Calculated properties

Hf(OMe)4 adsorbed on α-cristobalite SiO2(101) with 4.9 single silanols per nm² (coverage 0.61 per nm², intact) was studied in rev-vdW-DF2//r²SCAN+rVV10 (remark: the same calculation in r2SCAN+rVV10 missed its lab check; counts from the monomer, though the vapour can be largely dimers), where its E_ads (negative for stable adsorption) equals -1.35 eV. acetic acid adsorbed on fluorinated monoclinic HfO2(-111), with 18.3 F per nm² (not dissociated, surface concentration 0.76E14 cm-2) was studied in rev-vdW-DF2//r²SCAN+rVV10 (remark: not checked against measurements; the surface is metastable, as it has a lower form; a bond of the surface opens), where its E_ads (negative for stable adsorption) equals -1.26 eV. SiH3(NiPr2)/Si(100)-(2×1)-Cl (one Cl bonded to each dimer atom) (not dissociated, surface concentration 0.85E14 cm-2) was studied in HSE06-D3//r²SCAN+rVV10 (remark: not checked against measurements), where its E_ads (negative for stable adsorption) equals -0.47 eV. Mo((CH3)3CN)2(N(CH3)2)2 adsorbed on Mo(110) precovered with 24.0 B per nm² (A = 1.75 nm²) was studied in RPBE//rev-vdW-DF2 (remark: the same calculation in rev-vdW-DF2 missed its lab check on clean surfaces; the search may have missed a lower arrangement of the layer), where its adsorption energy (negative values indicate binding) equals -1.05 eV. SiMe3(NH2) adsorbed on hydroxylated α-Al2O3(0001), with 15.3 bridging OH per nm² (not dissociated, surface concentration 0.73E14 cm-2) was studied in r²SCAN+rVV10 (remark: not checked against measurements), where its E_ads (negative for stable adsorption) equals -0.70 eV.